Crystal; Space group; System; Functional; Remark; Result
α-Al2O3(0001) bearing 15.3 bridging OH per nm² (hydroxylated); -; "reaction O-H* + O-Al(NMe2)2* → (O)2Al(NMe2)* + HNMe2 (later ligand exchange; following O-H* + Al(NMe2)3 → O-Al(NMe2)2* + HNMe2; the grafted Al is bonded to one O and one OH of the surface), 1.37 nm² cell"; rev-vdW-DF2//r2SCAN+rVV10; r2SCAN+rVV10 missed its lab check on barriers; "activation barrier (from the start of the path) 0.23 eV; reverse barrier (from the adsorbed products) 0.53 eV"
amorphous In-Ga-Zn oxide (In:Ga:Zn = 2:1:3); -; "O atom (neighbours Zn at 1.85 Å (which has 3 O), Zn at 1.92 Å (4 O), In at 2.09 Å (5 O); 2.56 Å from the defect) at an O vacancy with one H 3.0 Å away (charge 0; as H on metal; the missing O was bonded to 2 In and 2 Zn; the metals nearest to the vacant site are In at 1.8 Å, Zn at 2.1 Å, Zn at 2.1 Å, Zn at 2.5 Å and Zn at 3.4 Å)"; HSE06 on r2SCAN geometries; "not checked against measurements; a learned potential made the glass; the structure isn't a minimum in HSE06; this form is never the stable one in HSE06"; "isotropic ¹⁷O hyperfine coupling -45.9 MHz; principal ¹⁷O hyperfine value (smallest in size) -37.7 MHz; principal ¹⁷O hyperfine value (middle in size) -38.3 MHz; principal ¹⁷O hyperfine value (largest in size) -61.6 MHz"
H adatom on bare InAs(110); -; -; transition-state theory on PBEsol with r2SCAN+rVV10's prefactor; the same calculation in r2SCAN+rVV10 missed its lab check on barriers; "rate per path of hopping in the easiest direction (25 °C) 0.44 s⁻¹; rate per path of hopping in the easiest direction (100 °C) 230 s⁻¹; rate per path of hopping in the easiest direction (250 °C) 310000 s⁻¹; rate per path of hopping in the easiest direction (400 °C) 1.7e+07 s⁻¹"
TaC; Fm-3m; free-standing 1.74 nm thick (110) film, 11 atomic layers; RPBE on rescaled r2SCAN geometries; -; density of states at the Fermi level 0.365 states/(eV atom)
bare NiAl(110) surface; -; "C atom (in a molecule with no bond to the surface; bonded to 3 H and C) of intact adsorbed Pt(MeCp)Me3, coverage 1.08 per nm²"; RPBE ΔSCF on r2SCAN+rVV10 geometries; its lab check passed, but had no case like this; core-level C 1s binding energy (from the Fermi level, calibrated to one measured line) 284.90 eV
unsupported (-111) nanosheet comprising 6 cationic layers of m-Hf0.5Zr0.5O2 (P21/c); -; Hf and Zr in alternate planes, with 2 H2O taken up on each face, doped with 2 Gd for Hf and 1 O vacancy per 44 Å² cell, dopants in the second cation layer at the face with the higher vacuum level before doping; r2SCAN on r2SCAN+rVV10 geometries; the same calculation in r2SCAN+rVV10 missed its lab check; segregation energy from the film's middle (negative if favorable) -0.253 eV per Gd
Si diffusion along the coincidence interface of Cu(111) with bcc Ta(110); -; matched at 14:10 surface cells, rotated by 10.2°, Ta strained by 3.1% and -2.7%; PBEsol; "the same calculation in r2SCAN missed its lab check; an idealized interface"; "energy of the substitutional Si above the most stable state of Si there 0.00 eV; energy of the pair of substitutional Si and a vacancy on Cu sites above the most stable state of Si there 0.44 eV; energy of the Si interstitial or interstitialcy above the most stable state of Si there 1.54 eV"
amorphous SiO2 surface model (OH coverage = 4.1 nm⁻²); -; band of the antisymmetric C-H stretch of CH3 bonded to C (2 modes per cell) at the reacting site after the step (O)2Hf(NEtMe)2* + H2O → (O)2Hf(NEtMe)(OH)* + HNEtMe (earlier: Hf(NEtMe)4 binds at O-H and loses NEtMe as HNEtMe, then the grafted group loses NEtMe as HNEtMe to another O-H), 1.5 nm² cell; rev-vdW-DF2; "such values missed their lab check in r2SCAN+rVV10; one small patch, and a learned potential made the glass; the product may have lower forms"; harmonic wavenumber (intensity-weighted mean) 3014 cm-1
S-doped wurtzite Zn0.67Mg0.33O (2.08% anion substitution); -; stress-free, one quasi-random Zn32Mg16O47S cell; r2SCAN+rVV10; -; mean bond length of Mg 1.965 Å
bare m-HfO2(001) surface; -; ordered monolayer of the phosphonic acid C11H26NO3P (R-PO(OH)2 → RPO3H* + H*, R = 11-aminoundecyl, H* on a surface anion), 2.53 molecules per nm², 2 per cell; BEEF-vdW on rev-vdW-DF2 geometries; "this kind of calculation missed its lab check; such changes were mostly too negative; the surface may rebuild to a lower form; protons moved, so the layer isn't quite the equation's product; includes a rearrangement of the surface"; change in work function on coating (the step in the vacuum level, with no band bending) -1.79 eV
H/Cu(111) at a coverage of 6.1 atoms/nm²; -; recoil ejection of CuH from the surface, kick along the outward normal to the group CuH as a whole with ligands that it shared with its neighbours, which has 9 Cu-Cu, 1 Cu-H and 2 H-Cu bonds to the surface and whose Cu lies 0.94 Å below the highest atom, 0.66 nm² cell at 0 K, one trajectory after a recoil of 5.365 eV, the departing fragment being the kicked atoms with any ligands that hung on them, less any that have broken away; r2SCAN molecular dynamics; -; "greatest force pulling the departing fragment back 2.21 eV/Å; rise of the departing fragment at the greatest force 1.94 Å"
cerium-doped tetragonal-phase HfO2 (P42/nmc), doping level 12.5% of cation sites; -; clamped to the polar phase's (001) plane at 0% biaxial strain, in its own lowest orientation, one quasi-random Hf28Ce4O64 cell; PBEsol; "the same calculation in r2SCAN+rVV10 missed its lab check; the tetragonal cell is distorted, and is tetragonal only on average"; energy relative to the polar Pca21 film 47.0 meV per formula unit